{"compound": "LaPt4Zn", "space_group": "F-43m", "system": "neutral N interstitial, 24-atom cell, from the pure elements", "method": "SevenNet-l3i5 (machine-learned potential)", "formation energy E_f [eV]": 1.03}
{"compound": "Zr2ZnGa3", "space_group": "R-3m", "system": "neutral Zr vacancy, 24-atom cell, from the pure elements", "method": "HSE06", "remark": "doubtful: it includes the strain energy of another functional's geometry", "formation energy E_f [eV]": 2.30}
{"compound": "Pd12Ag3Ge", "space_group": "P4/mmm, no. 123", "system": "neutral germanium on the palladium site (GePd) (site 2 of 5), 32-atom supercell, referenced to the pure elements", "method": "MACE-MPA-0 (machine-learned potential)", "formation energy E_f [eV]": -0.54}
{"compound": "Zr3W3N4", "space_group": "C2, no. 5", "system": "neutral nitrogen-site vacancy (VN) (site 1 of 2), 30-atom supercell, referenced to the pure elements", "method": "r²SCAN+SOC", "remark": "doubtful: it includes the strain energy of another functional's geometry", "formation energy E_f [eV]": 2.29}
{"compound": "CdHgZn5Te7", "space_group": "R3m, no. 160", "system": "neutral mercury on the zinc site (HgZn) (site 1 of 5), 42-atom supercell, referenced to the pure elements", "method": "HSE06", "remark": "doubtful: it includes the strain energy of another functional's geometry", "formation energy E_f [eV]": 0.71}
{"compound": "Ta5As2P3", "space_group": "P-6m2", "system": "neutral P-on-As antisite, 30-atom cell, from the pure elements", "method": "HSE06", "remark": "doubtful: it includes the strain energy of another functional's geometry", "formation energy E_f [eV]": -0.64}
{"compound": "YNiCuSi2", "space_group": "I-4m2, no. 119", "system": "neutral copper on the nickel site (CuNi), 25-atom supercell, referenced to the pure elements", "method": "PBEsol", "formation energy E_f [eV]": 0.56}
{"compound": "CdSnSe2", "space_group": "P-1, no. 2", "system": "neutral tin-site vacancy (VSn) (site 1 of 2), 24-atom supercell, referenced to the pure elements", "method": "rMS-RPBEl", "remark": "doubtful: it includes the strain energy of another functional's geometry", "formation energy E_f [eV]": 0.50}
{"compound": "Zn6SeTe5", "space_group": "Pm, no. 6", "system": "neutral zinc-site vacancy (VZn) (site 2 of 6), 24-atom supercell, referenced to the pure elements", "method": "r²SCAN", "formation energy E_f [eV]": 2.70}
{"compound": "LiAgCl2", "space_group": "I-42d", "system": "neutral Li vacancy, 32-atom cell, from the pure elements", "method": "SevenNet-0 (machine-learned potential)", "formation energy E_f [eV]": 3.52}
{"compound": "Cs2TcBr4I2", "space_group": "I4/mmm, no. 139", "system": "neutral cesium-site vacancy (VCs), 36-atom supercell, referenced to the pure elements", "method": "vdW-DF3-opt1", "remark": "doubtful: it includes the strain energy of another functional's geometry", "formation energy E_f [eV]": 4.07}
{"compound": "Sr2RuAlO6", "space_group": "Fm-3m, no. 225", "system": "neutral aluminum-site vacancy (VAl), 40-atom supercell, referenced to the pure elements", "method": "MACE-MPA-0 (machine-learned potential)", "remark": "not the ground state", "formation energy E_f [eV]": 8.00}
{"compound": "La4Cu2O", "space_group": "I4/mmm, no. 139", "system": "neutral lanthanum-site vacancy (VLa) (next to 1 Cu and 1 O), 35-atom supercell, referenced to the pure elements", "method": "r²SCAN", "formation energy E_f [eV]": 1.98}
{"compound": "Ta2WAl", "space_group": "P4/mmm, no. 123", "system": "neutral tantalum on the tungsten site (TaW), 32-atom supercell, referenced to the pure elements", "method": "PBEsol", "formation energy E_f [eV]": -0.05}
{"compound": "MgRhPdGa", "space_group": "F-43m, no. 216", "system": "neutral magnesium-site vacancy (VMg), 32-atom supercell, referenced to the pure elements", "method": "mBEEF", "remark": "doubtful: it includes the strain energy of another functional's geometry", "formation energy E_f [eV]": 1.86}
{"compound": "ZrNiCuZn", "space_group": "F-43m, no. 216", "system": "neutral copper-site vacancy (VCu), 32-atom supercell, referenced to the pure elements", "method": "PBEsol", "formation energy E_f [eV]": 0.34}
{"compound": "In3Ga4As7", "space_group": "R3, no. 146", "system": "neutral arsenic-site vacancy (VAs) (site 2 of 3), 28-atom supercell, referenced to the pure elements", "method": "PBEsol", "formation energy E_f [eV]": 3.31}
{"compound": "Pb3Bi2S6", "space_group": "P-1, no. 2", "system": "neutral sulfur-site vacancy (VS) (site 7 of 7), 44-atom supercell, referenced to the pure elements", "method": "r²SCAN", "formation energy E_f [eV]": 2.03}
{"compound": "Cu2CoSiO5", "space_group": "C2/m, no. 12", "system": "neutral silicon on the cobalt site (SiCo), 36-atom supercell, referenced to the pure elements", "method": "r²SCAN", "formation energy E_f [eV]": -2.11}
{"compound": "ZrTi3N", "space_group": "Pm-3m, no. 221", "system": "neutral nitrogen-site vacancy (VN), 35-atom supercell, referenced to the pure elements", "method": "PBEsol", "formation energy E_f [eV]": 4.14}
{"compound": "cubic BaF2", "space_group": "Fm-3m", "system": "neutral He interstitial, 24-atom cell, Ba-rich", "method": "HSE06", "formation energy E_f [eV]": 0.17}
{"compound": "In4GaP2As3", "space_group": "P1", "system": "neutral As vacancy (site 3 of 3), 30-atom cell, from the pure elements", "method": "PBEsol", "formation energy E_f [eV]": 2.42}
{"compound": "Y3GeTe2", "space_group": "P-3m1", "system": "neutral H interstitial, 24-atom cell, from the pure elements", "method": "HSE06", "remark": "doubtful: it includes the strain energy of another functional's geometry", "formation energy E_f [eV]": 0.03}
{"compound": "KNa2NiO2", "space_group": "I4/mmm", "system": "neutral Na vacancy, 30-atom cell, from the pure elements", "method": "r²SCAN+rVV10", "remark": "doubtful: the cells may be in different spin or electronic states, so their differences needn't come from the stated change", "formation energy E_f [eV]": 0.64}
{"compound": "BaY2O4 (barium yttrium oxide)", "space_group": "Fd-3m, no. 227", "system": "neutral interstitial yttrium (Y(i)), 28-atom supercell, referenced to the pure elements", "method": "WC", "remark": "doubtful: it includes the strain energy of another functional's geometry", "formation energy E_f [eV]": 2.48}
{"compound": "Na5H4F", "space_group": "R-3m, no. 166", "system": "neutral interstitial sodium (Na(i)), 30-atom supercell, referenced to the pure elements", "method": "PBEsol+D3(BJ)", "remark": "doubtful: it includes the strain energy of another functional's geometry", "formation energy E_f [eV]": 2.77}
{"compound": "HfNbTi3C5", "space_group": "R3m, no. 160", "system": "neutral titanium on the niobium site (TiNb), 40-atom supercell, referenced to the pure elements", "method": "SG4", "remark": "doubtful: it includes the strain energy of another functional's geometry", "formation energy E_f [eV]": -0.38}
{"compound": "CuZnRhO4", "space_group": "Imma, no. 74", "system": "neutral copper-site vacancy (VCu), 28-atom supercell, referenced to the pure elements", "method": "MACE-MPA-0 (machine-learned potential)", "formation energy E_f [eV]": 1.72}
{"compound": "ordered Mg0.125Cd0.375Hg0.5Te", "space_group": "Pm, no. 6", "system": "neutral tellurium-site vacancy (VTe) (site 6 of 8), 32-atom supercell, referenced to the pure elements", "method": "PBEsol", "formation energy E_f [eV]": 2.05}
{"compound": "YSc2Ga3N6", "space_group": "C2/m, no. 12", "system": "neutral gallium-site vacancy (VGa) (site 1 of 2), 36-atom supercell, referenced to the pure elements", "method": "PBEsol", "remark": "doubtful", "formation energy E_f [eV]": 5.58}
{"compound": "Zr5Sb3S", "space_group": "P-31m", "system": "neutral S vacancy, 54-atom cell, from the pure elements", "method": "r²SCAN", "formation energy E_f [eV]": 2.39}
{"compound": "Ca3Mg7In4", "space_group": "P-1, no. 2", "system": "neutral interstitial hydrogen atom (H(i)), 28-atom supercell, referenced to the pure elements", "method": "vdW-DF", "remark": "doubtful: it includes the strain energy of another functional's geometry", "formation energy E_f [eV]": 0.12}